DFT results

We ran DFT (r2SCAN) on the Cu-Cl complex (substitutional Cu and off-center substitutional Cl on two Ru sites) in ruthenium metal (Ru) [P6_3/mmc] (supercell of 96 sites, pair distance 2.73 Å, ideal sites 2.65 Å apart, 2 shared host neighbours, Cl with 4 neighbouring Ru) and found that its d_min(Cl-Ru) is 2.33 Å and its displacement of Cl from the ideal lattice site is 0.55 Å.